DFT results

Calculations on LaY2Co (Pnma) with r2SCAN meta-GGA yield a largest atomic moment of 0.03 μB, a magnetisation of 0.02 T and a size of the spin polarisation at Fermi level of 46 %.